formula & space group & case & theory & remark & result \\
\hline
(0001) MoZn3 surface & #194 & 15.5 Å slab & r²SCAN & - & surface energy per unit area 1.8 J/m2 \\
(10-10) PdRhSe3 surface & #148 & 7.3 Å slab & GGA-PBEsol & - & work function φ 5.1 eV \\
Ruddlesden–Popper Sr3Ti2O7 & #139 & Mg on the Ti site, 1/8 substitution & r2SCAN+D3(BJ) & doubtful: it includes the strain energy of another functional's geometry & energy of substitution 6.7 eV \\
Y3Sb & #1 & neutral H interstitial defect, periodic cell with 32 atoms & MVS & - & mean density of states in a window of roughly ±0.4 eV centred on E_F 1.059 states/eV per atom \\
(0 1 0) CdHg4SSe4 surface & #44 & 8.6 Å slab & r²SCAN & - & electron affinity (EA) 4.7 eV \\
Ca2Pt3InGa4 & #115 & neutral Pt vacancy defect (8-fold site), periodic cell with 30 atoms & r²SCAN & - & mean radial shift ⟨Δr⟩ of the defect's first neighbours (negative if inward) 0.064 angstrom; maximum host-atom displacement 0.179 angstrom \\
Nb2CrRu3 & R-3m & - & GGA-PBEsol & - & mean density of states in a window of roughly ±0.4 eV centred on E_F 1.059 states/eV per atom \\
GeSi5 & #11 & - & HSE & - & volume per atom 21 Å^3/atom \\
Sn4PtS3Se7 & Cm & sheet, 1 layer & HISS & - & calculated lowest direct bandgap 1.915 eV; hole effective mass (harmonic mean over directions) 0.483 m_0 \\
CsKIn2O2 & P1 & - & SOGGA & - & calculated band gap E_g 0.6 eV \\
Ag2Cr2O7 & C2/m & - & LDA+U & - & calculated largest spacing between adjacent energy levels near the Fermi level 0.993 eV; calculated energy separation between the highest filled and lowest empty states 0.993 eV \\
RuNiCu & #156 & neutral Ni-on-Cu antisite defect, periodic cell with 27 atoms & HSE & - & mean density of states in a window of roughly ±0.4 eV centred on E_F 0.735 states/eV per atom \\
β1-potassium hexafluorouranate(IV) & - & - & PBEsol+U & - & highest spin magnetic moment among all atomic sites 1.682 μ_B \\
Y3In2N5 & #71 & - & SevenNet-0 (machine-learned potential) & - & volume per atom 14 Å^3/atom \\
Sr5RhAg2 & P-1 & Pt substituting for Rh, 1 in 4 & HSEsol & - & mean density of states in a window of roughly ±0.4 eV centred on E_F 0.517 states/eV per atom \\
Hf2FeCu & #225 & - & HSE & - & net magnetization 0.1 μ_B/atom \\
Zr4VCN4 & #1 & neutral Zr vacancy defect (site 1 of 4), 30-atom simulation cell, with respect to the elemental phases & LDA & doubtful: it includes the strain energy of another functional's geometry & formation enthalpy 4.3 eV \\
(1 1 0) TiNbVIr surface & #216 & 13.1 Å slab & LDA & doubtful: it includes the strain energy of another functional's geometry & surface energy per unit area 2.8 J/m2 \\
AgSnBi & #166 & neutral Ag-on-Sn antisite defect, 24-atom simulation cell, with respect to the elemental phases & GGA-PBEsol & - & formation enthalpy 0.5 eV \\
Ag2CrGaF8 & #65 & neutral Ag vacancy defect, periodic cell with 24 atoms & vdW-DF-cx & - & calculated largest spacing between adjacent energy levels near the Fermi level 1.554 eV; calculated energy separation between the highest filled and lowest empty states 0.000 eV \\
Pt2Ga3 & #12 & - & HSE12s+SOC & - & mean density of states in a window of roughly ±0.4 eV centred on E_F 0.189 states/eV per atom \\
Hf4NbC4N & R-3m & - & r²SCAN & - & cell parameter a 3.247 angstrom; c 39.64 angstrom \\
(0 1 0) Sr2PdAuIn4 surface & #38 & 9.1 Å slab & r2SCAN+SOC & - & work function φ 3.5 eV \\
Ta2CSe2 & #12 & - & r2SCAN+D3(BJ) & - & mean density of states in a window of roughly ±0.4 eV centred on E_F 0.216 states/eV per atom \\